WMo₃Se₂S₆ (P6̄m2, #187), 600 K; r2SCAN+rVV10; median vg of heat-carrying phonons along the κ_max direction: 2.7 km/s; median lifetime of heat-carrying phonons along the direction of highest thermal conductivity: 20 ps
YBiSe3 (P21/m), at 600 K; r2SCAN+rVV10; median vg of heat-carrying phonons along the κ_max direction: 1.2 km/s; median lifetime of heat-carrying phonons along the direction of highest thermal conductivity: 5.4 ps
AgTeO4 (P21/c), at 300 K; r2SCAN meta-GGA; median vg of heat-carrying phonons along the κ_max direction: 2.4 km/s; median lifetime of heat-carrying phonons along the direction of highest thermal conductivity: 19 ps
W3MoTe2Se6 (P-6m2), at 600 K; r2SCAN+rVV10; median vg of heat-carrying phonons along the κ_max direction: 2.1 km/s; median lifetime of heat-carrying phonons along the direction of highest thermal conductivity: 21 ps
YAlSe₃ (Cmc2₁, #36), 300 K; r2SCAN+rVV10; median vg of heat-carrying phonons along the κ_max direction: 1.8 km/s; median lifetime of heat-carrying phonons along the direction of highest thermal conductivity: 19 ps
NbOI₂ (C2, #5), 300 K; r2SCAN+rVV10; median vg of heat-carrying phonons along the κ_max direction: 3.6 km/s; median lifetime of heat-carrying phonons along the direction of highest thermal conductivity: 10 ps
Zn₃GaRhO₆ (R3m, #160), 600 K; r2SCAN meta-GGA; median vg of heat-carrying phonons along the κ_max direction: 2.5 km/s; median lifetime of heat-carrying phonons along the direction of highest thermal conductivity: 8.1 ps
Ca₅Ir₃O₁₂ (P6̄2m, #189), 300 K; r2SCAN meta-GGA; median vg of heat-carrying phonons along the κ_max direction: 2.9 km/s; median lifetime of heat-carrying phonons along the direction of highest thermal conductivity: 6.9 ps
ZrTe₅ (Cmcm, #63), 600 K; r2SCAN+rVV10; median vg of heat-carrying phonons along the direction of lowest κ: 1.4 km/s; median τph (heat carriers, lowest-κ direction): 29 ps
IrO₂ (P4₂/mnm, #136), 600 K; r2SCAN meta-GGA; median vg of heat-carrying phonons along the direction of lowest κ: 2.6 km/s; median τph (heat carriers, lowest-κ direction): 21 ps
Tl3AsO4 (P63), at 300 K; r2SCAN meta-GGA; median vg of heat-carrying phonons along the direction of lowest κ: 0.79 km/s; median τph (heat carriers, lowest-κ direction): 14 ps
MoCl₃ (P3̄1c, #163), 300 K; r2SCAN+U+rVV10; median vg of heat-carrying phonons along the κ_max direction: 1.7 km/s; median lifetime of heat-carrying phonons along the direction of highest thermal conductivity: 9.0 ps
WMo₃Te₂S₆ (P6̄m2, #187), 600 K; r2SCAN+rVV10; median vg of heat-carrying phonons along the direction of lowest κ: 1.5 km/s; median τph (heat carriers, lowest-κ direction): 87 ps
Ba₂Ca₂BiAsO (I4mm, #107), 300 K; r2SCAN+rVV10; median vg of heat-carrying phonons along the κ_max direction: 1.9 km/s; median lifetime of heat-carrying phonons along the direction of highest thermal conductivity: 13 ps
CsSnS₃ (P1̄, #2), 300 K; r2SCAN+rVV10; median vg of heat-carrying phonons along the κ_max direction: 1.6 km/s; median lifetime of heat-carrying phonons along the direction of highest thermal conductivity: 8.0 ps
KMnPO₃F₃ (P2₁/c, #14), 300 K; r2SCAN+U; median vg of heat-carrying phonons along the direction of lowest κ: 1.7 km/s; median τph (heat carriers, lowest-κ direction): 4.4 ps
Yb₂O₂(CN₂) (P3̄m1, #164), 300 K; r2SCAN meta-GGA; median vg of heat-carrying phonons along the κ_max direction: 2.0 km/s; median lifetime of heat-carrying phonons along the direction of highest thermal conductivity: 10 ps
VBSe₃ (R3̄, #148), 300 K; r2SCAN+rVV10; median vg of heat-carrying phonons along the κ_max direction: 2.2 km/s; median lifetime of heat-carrying phonons along the direction of highest thermal conductivity: 11 ps
LaBi2O4I (P4/mmm), at 300 K; r2SCAN meta-GGA; median vg of heat-carrying phonons along the κ_max direction: 1.6 km/s; median lifetime of heat-carrying phonons along the direction of highest thermal conductivity: 9.1 ps
CrSiF6 (P-1), at 600 K; r2SCAN+U; median vg of heat-carrying phonons along the κ_max direction: 2.4 km/s; median lifetime of heat-carrying phonons along the direction of highest thermal conductivity: 1.2 ps
tetradymite-type Bi₂TeSe₂, 300 K; r2SCAN+rVV10; median vg of heat-carrying phonons along the κ_max direction: 1.1 km/s; median lifetime of heat-carrying phonons along the direction of highest thermal conductivity: 14 ps
RbGeIO₆ (P312, #149), 300 K; r2SCAN meta-GGA; median vg of heat-carrying phonons along the κ_max direction: 2.3 km/s; median lifetime of heat-carrying phonons along the direction of highest thermal conductivity: 6.2 ps
Li₃FeN₂ (Ibam, #72), 600 K; r2SCAN meta-GGA; median vg of heat-carrying phonons along the κ_max direction: 5.3 km/s; median lifetime of heat-carrying phonons along the direction of highest thermal conductivity: 0.92 ps
CrSBr (Pmmn), at 300 K; r2SCAN+rVV10; median vg of heat-carrying phonons along the direction of lowest κ: 0.85 km/s; median τph (heat carriers, lowest-κ direction): 16 ps
anatase HfO₂, 600 K; r2SCAN meta-GGA; median vg of heat-carrying phonons along the direction of lowest κ: 1.8 km/s; median τph (heat carriers, lowest-κ direction): 4.6 ps
YAl₃N₄ (Cm, #8), 600 K; r2SCAN meta-GGA; median vg of heat-carrying phonons along the direction of lowest κ: 2.6 km/s; median τph (heat carriers, lowest-κ direction): 6.4 ps
BiSeI (Pnma, #62), 300 K; r2SCAN+rVV10; median vg of heat-carrying phonons along the κ_max direction: 1.1 km/s; median lifetime of heat-carrying phonons along the direction of highest thermal conductivity: 8.8 ps
CrGeTe₃ (R3̄, #148), 600 K; r2SCAN+rVV10; median vg of heat-carrying phonons along the direction of lowest κ: 1.1 km/s; median τph (heat carriers, lowest-κ direction): 36 ps
Ce₂CdO₂Se₂ (P4₂/nmc, #137), 600 K; r2SCAN meta-GGA; median vg of heat-carrying phonons along the direction of lowest κ: 1.9 km/s; median τph (heat carriers, lowest-κ direction): 27 ps
claudetite (As₂O₃) (P2₁/c, #14), 300 K; r2SCAN+rVV10; median vg of heat-carrying phonons along the κ_max direction: 1.7 km/s; median lifetime of heat-carrying phonons along the direction of highest thermal conductivity: 6.3 ps
GaSiAsSe (P3m1, #156), 300 K; r2SCAN+rVV10; median vg of heat-carrying phonons along the direction of lowest κ: 1.1 km/s; median τph (heat carriers, lowest-κ direction): 94 ps
AgS2 (C2/m), at 600 K; r2SCAN+rVV10; median vg of heat-carrying phonons along the direction of lowest κ: 1.2 km/s; median τph (heat carriers, lowest-κ direction): 9.5 ps